DFT results

formula; symmetry; system; method; remark; net spin moment [μB/atom]
NiPS3; C2/m, No. 12; atomically thin sheet, 1-layer-thick film; LDA; not the ground state; 0.34
FeCoNi; P2/m; (001) surface, 6.1 Å film; vdW-DF; -; 1.73
CrTaSe4; Pmn21; -; rev-vdW-DF2; -; 0.45
CoTiO3; R-3; (0001) surface, 9.2 Å film; PBEsol; -; 0.60